1. CH3NC(CH3)NCH2(ads) on CoSi(100) with Co/Si termination: optB88-vdW//rev-vdW-DF2 (remark: the same calculation in rev-vdW-DF2 missed its lab check on binding energies) harmonic Gibbs free energy of adsorption at 10 Pa and 200 °C -1.60 eV, harmonic Gibbs free energy of adsorption at 10 Pa and 300 °C -1.29 eV, harmonic Gibbs free energy of adsorption at 10 Pa and 400 °C -0.98 eV
2. WO2Cl on Si-terminated tetragonal WSi2(112): optB88-vdW//rev-vdW-DF2 (remark: the same calculation in rev-vdW-DF2 missed its lab check on binding energies) harmonic Gibbs free energy of adsorption at 10 Pa and 200 °C -3.21 eV, harmonic Gibbs free energy of adsorption at 10 Pa and 300 °C -2.91 eV, harmonic Gibbs free energy of adsorption at 10 Pa and 400 °C -2.61 eV